compound  space group  method  volume per atom [Å3/atom]
Ga4Bi3As  P-43m  r2SCAN+rVV10  29.1
TbAgIn2  Cmcm  r2SCAN meta-GGA  23.1
Hf2Ni3Si  P63/mmc  r2SCAN meta-GGA  13.7
CuCrAs2S6  C2  r2SCAN+rVV10  20.0